{"compound": "clean Cu₂O(111) with adsorbed XeF₂", "system": "coverage 0.81 per nm², reacted: split into Xe (on Cu) and 2 × F (on Cu), 2 Xe-F bonds opened", "method": "r²SCAN+rVV10", "remark": "the gap nearly closes, so it's sensitive to the cell and method; distant slab atoms move, so it may depend on the cell's size; the surface is metastable, as it has a lower form", "closest bonding distance of adsorbate Xe to surface Cu [Å]": 2.78, "closest bonding distance of adsorbate F to surface Cu [Å]": 1.80}